Compound & Symmetry & Method & θD^el [K] \\
\hline
Al8PAs3Sb4 & C2 & MACE-MPA-0 (machine-learned potential) & 315.8 \\